Formula  Case  Functional  Remark  Hirshfeld spin on the Me ligand  Hirshfeld spin population on the 1,5-cyclooctadiene ligand
gaseous PtHMe(cod)⁻  doublet, anion of: (1,5-cyclooctadiene)hydrido(methyl)platinum  ωB97X-D3(BJ)  the ion is at best metastable  0.06  0.60